Calculated properties

formula	space group	system	theory	remark	result
beta-ZnMoO4	-	Ge dopant on an O site (2-fold site), 12.5% Ge	HSE06	doubtful: two programs disagree under PBEsol	largest local spin magnetic moment μ_spin 1.095 Bohr magnetons
Fe2Nb2O7	C2/m	-	HSE06	-	largest local spin magnetic moment μ_spin 3.719 Bohr magnetons
LiBa2RuO6	Fm-3m	(110) surface, 8.5 Å film	HSE06	-	largest local spin magnetic moment μ_spin 0.651 Bohr magnetons
RhCo2Al3	P4/mmm	(110) surface, 6.1 Å film	PBEsol	doubtful	largest local spin magnetic moment μ_spin 0.000 Bohr magnetons; spin polarization near the Fermi level -16.14 %
MnSbS2Cl	Pnma	(010)-oriented surface, 7.5 Å film	r2SCAN	not the ground state	largest local spin magnetic moment μ_spin 4.439 Bohr magnetons
Y6CoBr10	P-1	(010)-oriented surface, 8.0 Å film	r2SCAN+rVV10	-	largest local spin magnetic moment μ_spin 0.330 Bohr magnetons
FeSeO	P21/c	(010)-oriented surface, 5.2 Å film	r2SCAN	-	largest local spin magnetic moment μ_spin 3.261 Bohr magnetons
BaCuCoF6	C2	(100) surface, 5.6 Å film	PBEsol	-	largest local spin magnetic moment μ_spin 2.634 Bohr magnetons